Formula	Symmetry	System	Theory	E_sol(O_C) [eV]	Heat of solution of oxygen on the carbon sublattice at the solubility limit [eV]	O_C defect relaxation volume ΔV_rel [Å3]
C3Hf3Sc	P2/m, No. 10	isolated O impurity	r2SCAN+rVV10	-7.87	-0.85	-4.7
Sc3C2	C2/m	dilute O solute	r²SCAN	-7.60	-0.75	-5.5
C2HfSc3	R-3m, No. 166	isolated O impurity	r²SCAN	-6.61	0.24	-5.1
C2TiW	P6_3/mmc, No. 194	isolated O impurity	r²SCAN	-3.03	1.29	0.2
Tc3C2	R-3m	dilute O solute	r²SCAN	-1.42	1.01	0.8
C2KSb	P2_1/m, No. 11	isolated O impurity	r²SCAN	3.34	6.42	-4.1
ScTiC	R-3m	dilute O solute	r²SCAN	-7.05	-0.20	-5.4